Computed values

H₂* → 2 H* on silicon-terminated NiSi₂(111) precovered with 13.0 silicon atoms per square nanometre, surface cell area 1.15 nm² by harmonic transition-state theory on RPBE//rev-vdW-DF2 (remark: the surface itself rearranges) → log10 of the forward rate constant in s⁻¹ (200 °C) 2.6, log10 of the forward rate constant in s⁻¹ (300 °C) 3.9, log10 of the forward rate constant in s⁻¹ (400 °C) 4.7, log10 of the backward rate constant in s⁻¹ (300 °C, per site at unit coverages) 2.1, log10 of the reaction probability per collision from the gas (300 °C) -8.6
MoOCl₃* → MoCl₃* + O* on Mo(110) precovered with 10.7 Si/nm², surface cell area 1.12 nm² by harmonic transition-state theory on rev-vdW-DF2 (remark: this method missed its lab check on clean surfaces' barriers; the surface itself rearranges; only an estimate, as no saddle converged; may be too fast, as any rise to the separated fragments isn't counted) → log10 of the forward rate constant in s⁻¹ (200 °C) 11.8, log10 of the forward rate constant in s⁻¹ (300 °C) 11.9, log10 of the forward rate constant in s⁻¹ (400 °C) 11.9, log10 of the reaction probability per collision from the gas (300 °C) 0.0
Ni(PF₃)₄* → Ni(PF₃)₃* + PF₃* on Ni/Si-terminated NiSi(111) with 2.6 Si/nm² preadsorbed, surface cell area 1.54 nm² by harmonic transition-state theory on rev-vdW-DF2 (remark: this method missed its lab check on clean surfaces' barriers; may be too fast, as any rise to the separated fragments isn't counted) → log10 of the forward rate constant in s⁻¹ (200 °C) 2.8, log10 of the forward rate constant in s⁻¹ (300 °C) 4.6, log10 of the forward rate constant in s⁻¹ (400 °C) 5.9, log10 of the reaction probability per collision from the gas (300 °C) -8.1
SiBrN(CH₃)₂(ads) → SiN(CH₃)₂(ads) + Br(ads) on clean Si-terminated ZrSi₂(021), axes c < a < b by harmonic transition-state theory on r2SCAN+rVV10//rev-vdW-DF2 (remark: the same calculation in rev-vdW-DF2 missed its lab check on barriers; the barrier may be too low, as DFT didn't follow the whole path) → log10 of the forward rate constant in s⁻¹ (200 °C) 10.1, log10 of the forward rate constant in s⁻¹ (300 °C) 10.5, log10 of the forward rate constant in s⁻¹ (400 °C) 10.8, log10 of the backward rate constant in s⁻¹ (300 °C, per site at unit coverages) 2.5
the reaction N2O* → N2* + O* on Rh(111) precovered with 9.9 CO per nm², 1.01 nm² cell by harmonic transition-state theory on RPBE//rev-vdW-DF2 (remark: the saddle is mainly another motion than the bond's breaking; the reactant is unbound in this method, so this means little) → log10 of the forward rate constant in s⁻¹ (200 °C) -0.8, log10 of the forward rate constant in s⁻¹ (300 °C) 1.4, log10 of the forward rate constant in s⁻¹ (400 °C) 3.0
*C₂H₆ → *C₂H₅ + *H on NiAl(100) (Al-terminated) by harmonic transition-state theory on r2SCAN+rVV10//rev-vdW-DF2 (remark: the same calculation in rev-vdW-DF2 missed its lab check on barriers) → log10 of the forward rate constant in s⁻¹ (200 °C) 2.9, log10 of the forward rate constant in s⁻¹ (300 °C) 4.2, log10 of the forward rate constant in s⁻¹ (400 °C) 5.2, log10 of the backward rate constant in s⁻¹ (300 °C, per site at unit coverages) -1.2, log10 of the reaction probability per collision from the gas (300 °C) -7.8
the reaction Si3H8* → SiH3SiH2SiH2* + H* on Si-terminated NbSi2(10-12) precovered with 7.8 CH3O per nm², 1.53 nm² cell by harmonic transition-state theory on optB88-vdW//rev-vdW-DF2 (remark: the same calculation in rev-vdW-DF2 missed its lab check on clean surfaces' barriers; the surface itself rearranges; an adsorbed state may be short-lived; it may split as it lands; the barrier may be too high, as the path starts above the reactants' lowest state; the layer rearranges into a higher form than its reference, and a lower one may exist) → log10 of the forward rate constant in s⁻¹ (200 °C) -9.2, log10 of the forward rate constant in s⁻¹ (300 °C) -5.7, log10 of the forward rate constant in s⁻¹ (400 °C) -3.3
CH₃NH₂(a) → CH₃NH(a) + H(a) on the Pt(111) facet by harmonic transition-state theory on optB88-vdW//rev-vdW-DF2 (remark: the same calculation in rev-vdW-DF2 missed its lab check on barriers) → log10 of the forward rate constant in s⁻¹ (200 °C) 1.1, log10 of the forward rate constant in s⁻¹ (300 °C) 3.2, log10 of the forward rate constant in s⁻¹ (400 °C) 4.7, log10 of the backward rate constant in s⁻¹ (300 °C, per site at unit coverages) 7.8, log10 of the reaction probability per collision from the gas (300 °C) -1.7
elementary step Ru(acac)2(CO)₂* → Ru(CH₃C(O)CHC(CH₂)O)(acac)(CO)₂* + H* on Ru(101̄5) with 5.9 Si nm⁻² preadsorbed, 1.69 nm² cell, acac: acetylacetonate by harmonic transition-state theory on optB88-vdW//rev-vdW-DF2 (remark: the same calculation in rev-vdW-DF2 missed its lab check on clean surfaces' barriers; may be too fast, as any rise to the separated fragments isn't counted) → log10 of the forward rate constant in s⁻¹ (200 °C) 8.2, log10 of the forward rate constant in s⁻¹ (300 °C) 8.8, log10 of the forward rate constant in s⁻¹ (400 °C) 9.3, log10 of the reaction probability per collision from the gas (300 °C) 0.0
CH₃CH* → CH₃* + CH* on Si/Ti-terminated Ti₅Si₃(0001) by harmonic transition-state theory on rev-vdW-DF2 (remark: this method missed its lab check on barriers; the program warned about an electronic state) → log10 of the forward rate constant in s⁻¹ (200 °C) 2.1, log10 of the forward rate constant in s⁻¹ (300 °C) 4.3, log10 of the forward rate constant in s⁻¹ (400 °C) 5.8, log10 of the backward rate constant in s⁻¹ (300 °C, per site at unit coverages) -3.9
the reaction Co(acac)2* → Co(acac)* + acac* on Si-terminated CoSi2(111) precovered with 2.7 N(CH3)2 per nm², 1.49 nm² cell, acac: acetylacetonate by harmonic transition-state theory on RPBE//rev-vdW-DF2 (remark: may be too fast, as any rise to the separated fragments isn't counted; the reactant is unbound in this method, so this means little) → log10 of the forward rate constant in s⁻¹ (200 °C) 13.0, log10 of the forward rate constant in s⁻¹ (300 °C) 13.1, log10 of the forward rate constant in s⁻¹ (400 °C) 13.1
CH₃Br* → CH₃* + Br* on the Si/Ti-terminated C54-TiSi₂(131) surface (lattice parameters a < b < c) by harmonic transition-state theory on rev-vdW-DF2 (remark: this method missed its lab check on barriers) → log10 of the forward rate constant in s⁻¹ (200 °C) 7.9, log10 of the forward rate constant in s⁻¹ (300 °C) 8.8, log10 of the forward rate constant in s⁻¹ (400 °C) 9.4, log10 of the backward rate constant in s⁻¹ (300 °C, per site at unit coverages) -6.1, log10 of the reaction probability per collision from the gas (300 °C) 0.0
the reaction CHC* → CH* + C* on Ru/Si-terminated CsCl-type RuSi(110) precovered with 14.4 Si per nm², 0.97 nm² cell by harmonic transition-state theory on optB88-vdW//rev-vdW-DF2 (remark: the same calculation in rev-vdW-DF2 missed its lab check on clean surfaces' barriers; an adsorbed state may be short-lived; the surface itself rearranges) → log10 of the forward rate constant in s⁻¹ (200 °C) -5.2, log10 of the forward rate constant in s⁻¹ (300 °C) -1.9, log10 of the forward rate constant in s⁻¹ (400 °C) 0.4
SiH₃N(CH₃)₂* → N(CH₃)₂* + SiH₃* on tetragonal MoSi₂(112) (Si-terminated) with 6.5 Br/nm² preadsorbed, surface cell area 1.24 nm² by harmonic transition-state theory on r2SCAN+rVV10//rev-vdW-DF2 (remark: the same calculation in rev-vdW-DF2 missed its lab check on clean surfaces' barriers; the surface itself rearranges; the layer rearranges into a higher form than its reference, and a lower one may exist; the layer has a lower arrangement that the search missed; the barrier may be too high, as the path starts above the reactants' lowest state; may be too fast, as any rise to the separated fragments isn't counted) → log10 of the forward rate constant in s⁻¹ (200 °C) -8.8, log10 of the forward rate constant in s⁻¹ (300 °C) -5.0, log10 of the forward rate constant in s⁻¹ (400 °C) -2.4
the reaction Al(C2H5)3Br* + ZrBr3* → Al(C2H5)2Br* + Zr(C2H5)Br3* on Al-terminated D023-ZrAl3(110) by harmonic transition-state theory on rev-vdW-DF2 (remark: this method missed its lab check on barriers) → log10 of the forward rate constant in s⁻¹ (200 °C, per site at unit coverages) 8.6, log10 of the forward rate constant in s⁻¹ (300 °C, per site at unit coverages) 9.2, log10 of the forward rate constant in s⁻¹ (400 °C, per site at unit coverages) 9.7, log10 of the backward rate constant in s⁻¹ (300 °C, per site at unit coverages) 1.1
hydrogen transfer to the surface (SiH₃N(CH₃)₂* → SiH₂N(CH₃)₂* + H*) on Si-terminated TaSi₂(101̄2) with an initial Si adatom density of 11.8 nm⁻², surface cell area 1.53 nm² by harmonic transition-state theory on r2SCAN+rVV10//rev-vdW-DF2 (remark: the same calculation in rev-vdW-DF2 missed its lab check on clean surfaces' barriers; the saddle has no imaginary mode on a rigid slab; may be too fast, as any rise to the separated fragments isn't counted) → log10 of the forward rate constant in s⁻¹ (200 °C) 6.2, log10 of the forward rate constant in s⁻¹ (300 °C) 7.2, log10 of the forward rate constant in s⁻¹ (400 °C) 7.8, log10 of the reaction probability per collision from the gas (300 °C) -0.7
splitting of CH₂CCHC* into CH₂C* and CHC* on the (111) face of iridium with preadsorbed oxygen at 3.9 × 10¹⁴ cm⁻², surface cell area 1.03 nm² by harmonic transition-state theory on r2SCAN+rVV10//rev-vdW-DF2 (remark: the same calculation in rev-vdW-DF2 missed its lab check on clean surfaces' barriers) → log10 of the forward rate constant in s⁻¹ (200 °C) -1.4, log10 of the forward rate constant in s⁻¹ (300 °C) 1.3, log10 of the forward rate constant in s⁻¹ (400 °C) 3.2, log10 of the backward rate constant in s⁻¹ (300 °C, per site at unit coverages) 3.8
dissociation of adsorbed AlH(CH₃)₂ into adsorbed Al(CH₃)₂ and H on Al/Rh-terminated RhAl(110) with 5.9 preadsorbed Cl atoms per nm², surface cell area 1.01 nm² by harmonic transition-state theory on optB88-vdW//rev-vdW-DF2 (remark: the same calculation in rev-vdW-DF2 missed its lab check on clean surfaces' barriers; a bond is so stretched that an adsorbate may be little more than its pieces; the layer rearranges into a higher form than its reference, and a lower one may exist; it may split as it lands) → log10 of the forward rate constant in s⁻¹ (200 °C) 12.7, log10 of the forward rate constant in s⁻¹ (300 °C) 12.8, log10 of the forward rate constant in s⁻¹ (400 °C) 12.8
step P(CH₃)₂* → PCH₃* + CH₃* on the (001) surface of η2-CuAl (b < c < a) with Al/Cu termination by harmonic transition-state theory on rev-vdW-DF2 (remark: this method missed its lab check on barriers) → log10 of the forward rate constant in s⁻¹ (200 °C) -5.1, log10 of the forward rate constant in s⁻¹ (300 °C) -1.9, log10 of the forward rate constant in s⁻¹ (400 °C) 0.4, log10 of the backward rate constant in s⁻¹ (300 °C, per site at unit coverages) -4.7
reaction CH3C(CH2)CH2* → tmm* + H* on Al/Ru-terminated RuAl(110), tmm: trimethylenemethane by harmonic transition-state theory on RPBE//rev-vdW-DF2 (remark: a stray imaginary mode, so a lower structure may lie near) → log10 of the forward rate constant in s⁻¹ (200 °C) 7.0, log10 of the forward rate constant in s⁻¹ (300 °C) 8.1, log10 of the forward rate constant in s⁻¹ (400 °C) 8.9, log10 of the backward rate constant in s⁻¹ (300 °C, per site at unit coverages) 7.7
the reaction HfCp2(NH)Cl* → HfCp2(NH)* + Cl* on Hf/N-terminated HfN(100) by harmonic transition-state theory on RPBE//rev-vdW-DF2 → log10 of the forward rate constant in s⁻¹ (200 °C) 11.2, log10 of the forward rate constant in s⁻¹ (300 °C) 11.4, log10 of the forward rate constant in s⁻¹ (400 °C) 11.6
reaction Ti(CH3CH(CH3)O)* → TiO* + CH3CHCH3* on N/Ti-terminated TiN(100) by harmonic transition-state theory on r2SCAN+rVV10//rev-vdW-DF2 (remark: the same calculation in rev-vdW-DF2 missed its lab check on barriers) → log10 of the forward rate constant in s⁻¹ (200 °C) 4.1, log10 of the forward rate constant in s⁻¹ (300 °C) 5.8, log10 of the forward rate constant in s⁻¹ (400 °C) 7.0, log10 of the backward rate constant in s⁻¹ (300 °C, per site at unit coverages) -0.6
reaction Al(CH3CH(CH2)CH3)3* → Al(CH3CH(CH2)CH3)2* + CH3CH(CH2)CH3* on Al-terminated θ-CuAl2(001) precovered with 1.1 iPr-amd per nm², 1.83 nm² cell, iPr-amd: N,N'-diisopropylacetamidinate by harmonic transition-state theory on optB88-vdW//rev-vdW-DF2 (remark: the same calculation in rev-vdW-DF2 missed its lab check on clean surfaces' barriers; an adsorbed state may be short-lived; the layer rearranges into a higher form than its reference, and a lower one may exist; the barrier may be far too high, as the top wasn't joined to the reactant; no saddle, as the path falls straight to the products; may be too fast, as any rise to the separated fragments isn't counted) → log10 of the forward rate constant in s⁻¹ (200 °C) 4.0, log10 of the forward rate constant in s⁻¹ (300 °C) 5.2, log10 of the forward rate constant in s⁻¹ (400 °C) 6.0
OH* → H* + O* on the Si-terminated HfSi(210) surface (b < c < a setting) by harmonic transition-state theory on r2SCAN+rVV10//rev-vdW-DF2 (remark: the same calculation in rev-vdW-DF2 missed its lab check on barriers) → log10 of the forward rate constant in s⁻¹ (200 °C) 0.7, log10 of the forward rate constant in s⁻¹ (300 °C) 2.7, log10 of the forward rate constant in s⁻¹ (400 °C) 4.1, log10 of the backward rate constant in s⁻¹ (300 °C, per site at unit coverages) -3.6
the reaction SiH3N(CH3)2* → SiH2N(CH3)2* + H* on Co/Si-terminated CoSi(100) precovered with 2.6 acac per nm², 1.56 nm² cell, acac: acetylacetonate by harmonic transition-state theory on optB88-vdW//rev-vdW-DF2 (remark: the same calculation in rev-vdW-DF2 missed its lab check on clean surfaces' barriers; it may split as it lands; may be too fast, as any rise to the separated fragments isn't counted) → log10 of the forward rate constant in s⁻¹ (200 °C) 7.6, log10 of the forward rate constant in s⁻¹ (300 °C) 8.0, log10 of the forward rate constant in s⁻¹ (400 °C) 8.2
reaction Ni(CH2CHCH2)(Cp)* + H* → Ni(CH2CHCH2)* + CpH* on Ni-terminated δ-Ni2Si(100) (axes b < a < c) by harmonic transition-state theory on RPBE//rev-vdW-DF2 (remark: an adsorbate's ring lies on the surface, and has nearly left its metal) → log10 of the forward rate constant in s⁻¹ (200 °C, per site at unit coverages) 5.6, log10 of the forward rate constant in s⁻¹ (300 °C, per site at unit coverages) 6.8, log10 of the forward rate constant in s⁻¹ (400 °C, per site at unit coverages) 7.7
reaction Ti(CH3)Cl3* → Ti(CH2)Cl3* + H* on Al-terminated γ-TiAl(110) precovered with 8.8 CH3 per nm², surface cell area 1.37 nm² by harmonic transition-state theory on rev-vdW-DF2 (remark: this method missed its lab check on clean surfaces' barriers; the surface itself rearranges; the layer has a lower arrangement that the search missed; the search may have missed a lower arrangement of the layer; may include a further rebuilding of the surface; the layer is metastable; only an estimate, as no saddle converged; may be too fast, as any rise to the separated fragments isn't counted) → log10 of the forward rate constant in s⁻¹ (200 °C) 1.0, log10 of the forward rate constant in s⁻¹ (300 °C) 3.1, log10 of the forward rate constant in s⁻¹ (400 °C) 4.6